Calculated properties

When OH⁻ attack on a SiF3-OSi(OH)2F cluster representing SiO2 with Si–O bond rupture in aqueous medium (3 additional explicit H₂O, etchant at 1 mol L⁻¹, alternative pathway (associative) rather than the lowest found) is calculated with r2SCAN-D4/SMD//B3LYP-D4 (remark: this method missed its lab check; the vibrations don't confirm a saddle), the ΔG‡(25 °C, largest rise from reactants or any earlier minimum) is 61.8 kJ mol⁻¹.

We ran PBE0-D3(BJ)/SMD//B3LYP-D4 on the combined attack of HF and H3O⁺ on a Sc(OH)2(H2O)-OSc(OH)2(H2O) cluster representing Sc2O3 with Sc–O bond rupture in aqueous medium (with 3 extra waters treated explicitly, 1 mol L⁻¹ preassembled etchant, metal first coordinates the incoming group) (remark: this method missed its lab check; the metal has fewer neighbors than in many solids, so may react far more easily than its film; the metal may hold too few waters; ωB97M-V's barriers on metals are below measured ones; forms with a further bridge, which can be much lower, were left out) and found that its ΔG‡(25 °C, largest rise from reactants or any earlier minimum) is 49.6 kJ mol⁻¹ and its log10 of the per-bond transition state theory rate in s⁻¹ at 25 °C with 1 M preformed etchant complex is 4.1.

When the aqueous cleavage of the Si-O bond of Si(OH)3-OSO2OH (a cluster model of SiO2 in sulfuric acid) by H3PO4 (3 additional explicit H₂O, etchant at 1 mol L⁻¹, alternative pathway (associative) rather than the lowest found) is calculated with ωB97M-V/SMD//B3LYP-D4 (remark: this method missed its lab check), the ΔG‡(25 °C, largest rise from reactants or any earlier minimum) is 38.2 kJ mol⁻¹.

We ran r2SCAN-D4/SMD//B3LYP-D4 on the aqueous cleavage of the Ge-Ge bond of GeH2(GeH3)-GeH3 (a cluster model of germanium) by water (helped by ethylenediamine) (reactants plus 3 explicit H2O, etchant conc. 1 M, direct non-adduct route) (remark: this method missed its lab check; ωB97M-V's barriers for Ge and SiGe are far above those from measured etch rates) and found that its ΔG‡(25 °C, largest rise from reactants or any earlier minimum) is 119.8 kJ mol⁻¹ and its log10 of the Eyring rate constant per bond (s⁻¹) at 25 °C and 1 M etchant is -8.2.

We ran ωB97M-V/C-PCM//B3LYP-D4 on the aqueous cleavage of the Si-O bond of Si(OSiH3)2(NH2)-OSiH3 (a cluster model of silicon oxynitride) by H3PO4 (3 further explicit waters, etchant at 1 mol/L, an alternative to the lowest path found, associative path) (remark: this method missed its lab check) and found that its ΔG‡(25 °C, largest rise from reactants or any earlier minimum) is 62.4 kJ mol⁻¹.

When the aqueous cleavage of the Si-O bond of Si(OPO(OH)2)(OSiH3)2-OSiH3 (a cluster model of SiO2) by HF2⁻ (explicit solvation by 3 further H2O, 1 mol dm⁻³ etchant, by an associative mechanism) is calculated with PBE0-D3(BJ)/SMD//B3LYP-D4 (remark: this method missed its lab check), the ΔG‡(25 °C, largest rise from reactants or any earlier minimum) is 35.3 kJ mol⁻¹ and the log10 of the Eyring rate constant per bond (s⁻¹) at 25 °C and 1 M etchant is 6.6.

When H3PO4-induced Si–N bond rupture in SiH3–NHSiH3 (a model compound for polysilazane or hydrogen-rich nitride) in aqueous media (reactants plus 3 explicit H2O, etchant conc. 1 M, direct non-adduct route) is calculated with r2SCAN-D4/SMD//B3LYP-D4 (remark: this method missed its lab check; ωB97M-V's Si-N barriers are far below those from measured etch rates), the ΔG‡(25 °C, largest rise from reactants or any earlier minimum) is 50.6 kJ mol⁻¹ and the log10 of the Eyring rate constant per bond (s⁻¹) at 25 °C and 1 M etchant is 3.9.

When the hydrolytic cleavage of the Ge-Ge bond of GeH2(GeH3)-GeH3 in liquid water (cluster model for Ge) (+3 explicit H2O, pure H2O, direct, no adduct, not the lowest path found) is calculated with ωB97M-V/SMD//B3LYP-D4 (remark: this method missed its lab check; the vibrations don't confirm a saddle; ωB97M-V's barriers for Ge and SiGe are far above those from measured etch rates), the ΔG‡(25 °C, largest rise from reactants or any earlier minimum) is 176.1 kJ mol⁻¹.

When the splitting of the Si–H bond of the silicon-mimicking cluster SiH(SiH3)2-H by a water molecule with H3PO4 assisting in aqueous media (reactants plus 3 explicit H2O, etchant conc. 1 M, direct non-adduct route) is calculated with PBE0-D3(BJ)/SMD//B3LYP-D4 (remark: this method missed its lab check), the ΔG‡(25 °C, largest rise from reactants or any earlier minimum) is 122.1 kJ mol⁻¹ and the log10 of the Eyring rate constant per bond (s⁻¹) at 25 °C and 1 M etchant is -8.6.

When the aqueous-phase hydrolysis of the Ge-Si linkage by water in the GeF3-SiH3 cluster representing SiGe (alternative associative route rather than the lowest found, in neat water with 3 additional explicit waters) is calculated with ωB97M-V/C-PCM//B3LYP-D4 (remark: this method missed its lab check; ωB97M-V's barriers for Ge and SiGe are far above those from measured etch rates), the ΔG‡(25 °C, largest rise from reactants or any earlier minimum) is 201.2 kJ mol⁻¹.

We ran ωB97M-V/SMD//B3LYP-D4 on the breaking of the silicon-silicon bond in SiH2(OH)-SiH2SiH3 (a molecular model of silicon) by the OH⁻ ion in water (explicit solvation by 3 further H2O, 1 mol dm⁻³ etchant, by an associative mechanism) (remark: this method missed its lab check) and found that its ΔG‡(25 °C, largest rise from reactants or any earlier minimum) is 47.2 kJ mol⁻¹, its log10 of the Eyring rate constant per bond (s⁻¹) at 25 °C and 1 M etchant is 4.5 and its log10 of the bimolecular Eyring rate constant per bond (L mol⁻¹ s⁻¹, 25 °C, dilute limit) is 7.3.

When the aqueous cleavage of the Ge-Ge bond of Ge(OGeH3)3-GeH3 (a cluster model of germanium under its native oxide) by OH⁻ (explicit solvation by 3 further H2O, 1 mol dm⁻³ etchant, by an associative mechanism) is calculated with ωB97M-V/C-PCM//B3LYP-D4 (remark: this method missed its lab check; ωB97M-V's barriers for Ge and SiGe are far above those from measured etch rates), the ΔG‡(25 °C, largest rise from reactants or any earlier minimum) is 68.3 kJ mol⁻¹ and the log10 of the Eyring rate constant per bond (s⁻¹) at 25 °C and 1 M etchant is 0.8.

We ran LC-ωPBE-D3(BJ)/SMD//B3LYP-D4 on the rupture of the Si–N linkage upon H2PO4⁻ attack on Si(NH2)2F–NHSiH3 (a molecular model of silicon nitride) in aqueous media (explicit solvation by 3 further H2O, 1 mol dm⁻³ etchant, by an associative mechanism) (remark: this method missed its lab check; probably overstates the barrier, as another protonated group would leave first; rough, as its top isn't a saddle; ωB97M-V's Si-N barriers are far below those from measured etch rates) and found that its ΔG‡(25 °C, largest rise from reactants or any earlier minimum) is 55.4 kJ mol⁻¹ and its log10 of the Eyring rate constant per bond (s⁻¹) at 25 °C and 1 M etchant is 3.1.

When OH⁻ attack on a Si(OH)3-NHCH3 cluster representing SiCN with Si–N bond rupture in aqueous medium (3 additional explicit H₂O, etchant at 1 mol L⁻¹, alternative pathway (associative) rather than the lowest found) is calculated with ωB97M-V/C-PCM//B3LYP-D4 (remark: this method missed its lab check; ωB97M-V's Si-N barriers are far below those from measured etch rates), the ΔG‡(25 °C, largest rise from reactants or any earlier minimum) is 57.3 kJ mol⁻¹.

When Zr–O bond cleavage by F⁻ in the zirconium silicate cluster model Zr(OH)3-OSi(OH)3 in aqueous solution (explicit solvation by 3 further H2O, 1 mol dm⁻³ etchant, mechanism in which the metal first coordinates the new ligand) is calculated with ωB97M-V/SMD//B3LYP-D4 (remark: this method missed its lab check; the metal has fewer neighbors than in many solids, so may react far more easily than its film; the metal may hold too few waters; ωB97M-V's barriers on metals are below measured ones; forms with a further bridge, which can be much lower, were left out), the ΔG‡(25 °C, largest rise from reactants or any earlier minimum) is 50.7 kJ mol⁻¹ and the log10 of the Eyring rate constant per bond (s⁻¹) at 25 °C and 1 M etchant is 3.9.

We ran ωB97M-V/SMD//B3LYP-D4 on hydrolysis of Si(OH)3–NHCH3 (a cluster mimicking SiCN) at the Si–N bond promoted by H3PO4(aq) (explicit solvation by 3 further H2O, 1 mol dm⁻³ etchant, by an associative mechanism) (remark: this method missed its lab check; ωB97M-V's Si-N barriers are far below those from measured etch rates) and found that its Gibbs free energy of activation ΔG‡ at 25 °C for the greatest climb from the reactants or any previously reached minimum (whether or not on the path) is 39.0 kJ mol⁻¹ and its log10 of the Eyring rate constant per bond (s⁻¹) at 25 °C and 1 M etchant is 6.0.

When H2O2-mediated oxidation of the SiGe model compound Si(GeH3)(SiH3)2–H at the Si–H bond in water (oxidation in a single elementary step, 1 molar etchant, 3 more waters included explicitly) is calculated with r2SCAN-D4/SMD//B3LYP-D4 (remark: this method missed its lab check; B3LYP-D4 and ωB97M-V disagree, so the saddle may be misplaced), the ΔG‡(25 °C, largest rise from reactants or any earlier minimum) is 100.0 kJ mol⁻¹ and the log10 of the Eyring rate constant per bond (s⁻¹) at 25 °C and 1 M etchant is -4.7.

We ran r2SCAN-D4/SMD//B3LYP-D4 on the combined attack of HF and H3O⁺ on a Si(OH)3-OSi(OH)3 cluster representing SiO2 with Si–O bond rupture in aqueous medium (associative mechanism, 3 additional explicit waters, preformed etchant complex at 1 mol/L) (remark: this method missed its lab check) and found that its ΔG‡(25 °C, largest rise from reactants or any earlier minimum) is 52.3 kJ mol⁻¹ and its log10 of the per-bond transition state theory rate in s⁻¹ at 25 °C with 1 M preformed etchant complex is 3.6.

When the aqueous cleavage of the Si-C bond of SiF3-CH3 (a cluster model of a low-k organosilicate) by HF2⁻ (1 further explicit water, etchant at 1 mol/L, associative path) is calculated with ωB97M-V/C-PCM//B3LYP-D4 (remark: this method missed its lab check; B3LYP-D4 and ωB97M-V disagree, so the saddle may be misplaced; with so few waters the separated reactants lie too high, so the etchant seems too reactive), the ΔG‡(25 °C, largest rise from reactants or any earlier minimum) is 129.0 kJ mol⁻¹ and the log10 of the Eyring rate constant per bond (s⁻¹) at 25 °C and 1 M etchant is -9.8.

We ran LC-ωPBE-D3(BJ)/SMD//B3LYP-D4 on H3PO4-promoted Si–N hydrolysis of SiH(NH2)2-NHSiH3 (H-rich nitride/polysilazane cluster model) in water (explicit solvation by 3 further H2O, 1 mol dm⁻³ etchant, by an associative mechanism) (remark: this method missed its lab check; probably overstates the barrier, as another protonated group would leave first; ωB97M-V's Si-N barriers are far below those from measured etch rates) and found that its Gibbs free energy of activation ΔG‡ at 25 °C for the greatest climb from the reactants or any previously reached minimum (whether or not on the path) is 71.4 kJ mol⁻¹ and its log10 of the Eyring rate constant per bond (s⁻¹) at 25 °C and 1 M etchant is 0.3.

When Ge–Ge oxidation in GeH2(GeH3)–GeH3 (Ge cluster model) by CH3CO3H(aq) (oxidation in a single elementary step, 1 molar etchant, 3 more waters included explicitly) is calculated with r2SCAN-D4/SMD//B3LYP-D4 (remark: this method missed its lab check; B3LYP-D4 and ωB97M-V disagree, so the saddle may be misplaced; ωB97M-V's barriers for Ge and SiGe are far above those from measured etch rates), the ΔG‡(25 °C, largest rise from reactants or any earlier minimum) is 98.1 kJ mol⁻¹ and the log10 of the Eyring rate constant per bond (s⁻¹) at 25 °C and 1 M etchant is -4.4.

When the aqueous cleavage of the Si-O bond of Si(CH(CH3)2)(OH)2-OSiH3 (a cluster model of a low-k film or a silane's monolayer) by F⁻ (explicit solvation by 3 further H2O, 1 mol dm⁻³ etchant, by an associative mechanism) is calculated with ωB97M-V/C-PCM//B3LYP-D4 (remark: this method missed its lab check), the ΔG‡(25 °C, largest rise from reactants or any earlier minimum) is 67.6 kJ mol⁻¹ and the log10 of the Eyring rate constant per bond (s⁻¹) at 25 °C and 1 M etchant is 0.9.

When acid hydrolysis of the Si–O bond in the SiO2 cluster model Si(OSiH3)(OH)2-OSiH3 by aqueous H3O⁺ (explicit solvation by 3 further H2O, 1 mol dm⁻³ etchant, by an associative mechanism) is calculated with LC-ωPBE-D3(BJ)/SMD//B3LYP-D4 (remark: this method missed its lab check; probably too high, as the hydronium must stay beside the bond), the ΔG‡(25 °C, largest rise from reactants or any earlier minimum) is 86.7 kJ mol⁻¹ and the log10 of the Eyring rate constant per bond (s⁻¹) at 25 °C and 1 M etchant is -2.4.

When the aqueous cleavage of the Si-H bond of Si(BH3⁻)(SiH3)(OH)-H (a cluster model of silicon with boron) by HF2⁻ (reactants plus 3 explicit H2O, etchant conc. 1 M, direct non-adduct route) is calculated with r2SCAN-D4/SMD//B3LYP-D4 (remark: this method missed its lab check; continuum solvation is poor at so high a charge), the ΔG‡(25 °C, largest rise from reactants or any earlier minimum) is 87.1 kJ mol⁻¹ and the log10 of the Eyring rate constant per bond (s⁻¹) at 25 °C and 1 M etchant is -2.5.